According to RPBE, Rh_3 cluster on the clean RuAl(110) surface (not reacted with the substrate) (remark: the same calculation in r2SCAN+rVV10 missed its lab check; the heaped form may be barely stable, or a saddle) has an energy of the heaped or upright form less the flat-lying form of 2.04 eV.
According to HSE06-D3(BJ)//r2SCAN+rVV10, the reaction Si-H* + HfCp2Me2 → Si-Hf(C5H5)2Me* + CH4 (HfCp2Me2 = bis(cyclopentadienyl)dimethylhafnium) on Si(100) (2×1) reconstructed surface with every dimer atom capped by one H (1.18 nm² surface unit cell) (remark: not checked against measurements) has a reaction energy with the products still adsorbed, referenced to the separated reactants of -1.55 eV, a net reaction energy with reactants and products at infinite separation of -1.33 eV and a product desorption energy of 0.22 eV.
According to r2SCAN+rVV10, vacancy-compensated Ge-doped rocksalt Al0.75Sc0.25N (Ge on 12.5% and vacancies on 4.17% of all cation sites) (unstressed, disorder represented by a single Al28Sc12Ge6N48 quasirandom cell) (remark: not checked against measurements) has a unit-cell parameter a of 4.188 Å.
At the rev-vdW-DF2 level, an ordered monolayer of the carboxylic acid C7H6O2 (R-COOH → RCOO* + ½ H2, R = phenyl) on bare Co(0001) surface (molecular coverage 3.81 nm⁻², 2 per periodic cell) (remark: this kind of calculation missed its lab check; such changes were mostly too negative) shows a Φ_coated − Φ_uncoated of -1.60 eV.
According to B2GP-PLYP-D3(BJ)//ωB97X-D3(BJ), the gas-phase dissociative ionization e⁻ + ZrCpCl2 → ZrCpCl⁺ + Cl + 2 e⁻ (remark: not checked against measurements) has a thermodynamic energy threshold E_thr at 0 K of 11.48 eV.
According to transition-state theory on rev-vdW-DF2//r2SCAN+rVV10, the reaction O-H* + Ru(dmpd)2 → O-Ru(dmpd)* + Hdmpd (Ru(dmpd)2 = bis(2,4-dimethylpentadienyl)ruthenium) on OH/NH-covered β-Si3N4(0001), with 6.0 OH nm⁻² and 6.0 NH nm⁻² (in-plane cell area 1.50 nm², pressure of the gas 10 Pa) (remark: this method missed its lab check on sticking probabilities; a lower path may exist; the saddle may be that of another motion; the slab has a lower form) has an Arrhenius activation energy at 250 °C, relative to the adsorbed state of 0.98 eV, a lg(k/s⁻¹) for the reaction starting from the adsorbed state, 250 °C of 3.4, a log10 of the reverse rate constant in s⁻¹ at 250 °C of 9.0 and a log10 of the reaction probability at 250 °C of -8.2.
According to TASK on r2SCAN geometries, InGaZnO4:Al (R3m) at a doping concentration of 4.9×10²⁰ cm⁻³ (4% of Ga replaced) (host crystal with unmixed Ga and Zn layers at its undoped r2SCAN lattice constants, regularly spaced neutral dopants, without spin-orbit effects) (remark: not checked against measurements) has a CB velocity ratio (doped/undoped, corrected for zone folding, at the EF expected for 1 e⁻ per dopant) of 0.99, an unfolded conduction-band spectral weight at the Fermi level expected for one electron per dopant of 100 %, a fraction of conduction-band weight on aluminum at the level one electron per dopant would fill to of 0.2 % and a replaced-atom character of the undoped conduction band at the energy corresponding to a filling of one electron per dopant of 0.8 %.
According to scalar-relativistic MP2, a pair of neutral Ar and Mo atoms in vacuum (lowest-energy electronic solution found, head-on encounter, energy as ECM) (remark: not checked against measurements) has a classical turning point at 1 eV of 2.335 Å, a classical turning point at 3 eV of 2.017 Å, a classical turning point at 10 eV of 1.652 Å, a classical turning point at 30 eV of 1.359 Å, a classical turning point at 100 eV of 1.051 Å and a classical turning point at 300 eV of 0.807 Å.
According to transition-state theory on r2SCAN+rVV10, RuO4 adsorbed on a full inhibitor layer of CF3COOH (bound by CF3COOH → C2O2F3* + ½ H2; 5.6 per nm²) on TiN(100) (clean surface) (in-plane cell area 1.78 nm², pressure of the gas 10 Pa) (remark: not checked against measurements; its electronic state is in doubt; with estimated vibrations) has a log10 of the equilibrium fractional coverage of the molecular (non-dissociated) precursor state at 250 °C, ignoring its reactions of -9.4.
According to r2SCAN+rVV10, magnesium- and hafnium-codoped wurtzite AlN, with 16.7% and 16.7% of cation sites occupied, respectively ((0001) film, 0% biaxial strain, one Al32Mg8Hf8N48 SQS) has an average Born effective charge of N perpendicular to the c axis of -2.63 e and a mean Z*33 of N (3 ∥ c) of -2.83 e.
At the harmonic transition-state theory on RPBE//rev-vdW-DF2 level, the MoSi2(10-11) surface reaction SiBr4* → SiBr3* + Br* (hexagonal crystal structure, Si-terminated slab) (remark: the surface itself rearranges) shows a log10 of the reverse reaction rate per site in s⁻¹ at unit coverages and 300 °C of 2.9 and a log10 γ at 300 °C, γ = reaction probability per gas-surface collision of -13.7.
At the RPBE//rev-vdW-DF2 level, the reaction Ru(cyclo[CCH2CH2CHCHCH2CH2CH])* → Ru* + cyclo[CCH2CH2CHCHCH2CH2CH]* on Ru(0001) (remark: only an estimate, as no saddle converged) shows an activation energy (Ea) relative to the adsorbed reactant state of 1.38 eV.